[r2SCANh] Ba₃ZnO₄ [Pnma, #62]: energy of formation = -2.4 eV per atom
[r2SCAN meta-GGA] Gd3BiO3 [C2/m] (remark: without scattering by spins): lattice thermal conductivity along a at 300 K by the Boltzmann equation in r2SCAN = 2.20 W/(m K), lattice thermal conductivity along b at 300 K by the Boltzmann equation in r2SCAN = 3.54 W/(m K), lattice thermal conductivity along c at 300 K by the Boltzmann equation in r2SCAN = 1.91 W/(m K), mean lattice thermal conductivity with one isotope of each element at 300 K by the Boltzmann equation in r2SCAN = 2.50 W/(m K), lattice thermal conductivity in its best direction at 300 K by the Boltzmann equation in r2SCAN = 3.54 W/(m K)
[AMSET without the carriers' screening of phonons (r2SCAN's bands fitted to HSE06's, with spin-orbit coupling)] SnNb2O6 [C2/c]: share of polar phonons in the pure crystal's scattering of holes at 900 K = 94 %, ratio of the best axis's peak power factor with holes at 900 K by AMSET to the worst axis's at that doping = 3.7, peak power factor with holes at 900 K by AMSET along the best axis = 3.2 μW/(cm K²), conductivity with 10¹⁹ holes per cm³ at 900 K by AMSET = 3 S/cm, mobility with 10¹⁹ holes per cm³ at 900 K by AMSET = 2 cm²/(V s)
[r2SCAN meta-GGA] MgGa2SiN4 [I-42m]: lattice thermal conductivity along a at 300 K by the Boltzmann equation in r2SCAN = 88.99 W/(m K), lattice thermal conductivity along b at 300 K by the Boltzmann equation in r2SCAN = 88.99 W/(m K), lattice thermal conductivity along c at 300 K by the Boltzmann equation in r2SCAN = 80.96 W/(m K), free path beyond which half of the heat is carried at 300 K by the Boltzmann equation in r2SCAN = 296.4 nm, mean lattice thermal conductivity with one isotope of each element at 300 K by the Boltzmann equation in r2SCAN = 92.23 W/(m K), share of the heat-carrying phonons' scattering that is by four-phonon collisions at 300 K by the Boltzmann equation in r2SCAN = 2.0 %
[HSE06+D3] Cu2BeSiTe4 [I-42m]: theoretical least direct gap = 1.16 eV, theoretical band gap with spin-orbit coupling = 0.69 eV, density = 5.85 g/cm³, energy above competing phases = 17 meV/atom
[HSE06 hybrid DFT] Y₄Zr₃O₁₂ [P1, #1]: energy of formation = -3.7 eV per atom
[DFT (PBEsol)] TaV₂C [P4/nmm, #129]: net moment = 0.0 μB per atom
[G₀W₀@r2SCAN, with spin-orbit coupling where it matters, averaged at 300 K, over all directions] rhombohedral barium titanate: mean electron mass by G0W0 = 1.80 mₑ
[r2SCAN meta-GGA] CaMg₂Bi₂ [P-3m1, #164]: lattice thermal conductivity in r2SCAN at 300 K in the best direction = 4.90 W/(m K)
[r2SCAN meta-GGA] CaCu3Mn2Ru2O12 [Pn-3], wavelength: 633, thickness: 10: mean absorption of a small sphere in water from 400 to 700 nm = 15.5 μm² per μm³, mean absorption of a small sphere in water from 700 to 1350 nm = 6.6 μm² per μm³, mean ε2 of the transitions between bands from 800 to 2500 nm = 8.6
[r2SCAN meta-GGA] Sc2TaOs3 [Cmmm], (131) surface: surface energy = 2.8 J/m²
[r2SCAN meta-GGA] Ag₂HgSiSe₃S [Cm, #8], (110) surface: surface energy = 0.3 J/m²